First-principles data

Mg1 Se1 Te1 Zn1 [R3m]
functional: r2SCAN+rVV10 and r2SCAN
largest shear thickness coupling k2: 0.8 %
largest clamped film e31f: 0.14 C/m²
largest harvesting figure: 0.3 GPa

Cd1 K1 Sb1 [P4/nmm]
functional: r2SCAN+rVV10
mean on site force constant (K): 29 N/m
mean on site force constant (Cd): 55 N/m
mean on site force constant (Sb): 74 N/m